Simulation summary

At the HSE06-D3(BJ)//r2SCAN+rVV10 level, the reaction Hf(NMe2)4 → HfC8H24N4(H)* (in which the surface's O-H bond parts, with what it took from the surface in brackets; Hf(NMe2)4 = tetrakis(dimethylamido)hafnium) at a full inhibitor layer of pinacolborane (bound by HBpin + H* → BC6H12O2* + H2; 3.3 per nm²), less one molecule per cell, on a-HfO$_2$ with a surface OH coverage of 6.7 per nm² (surface cell area 1.19 nm²) (remark: not checked against measurements; one patch of a glass that a learned potential made) shows a reaction energy from the separated reactants to the adsorbed products of -0.33 eV.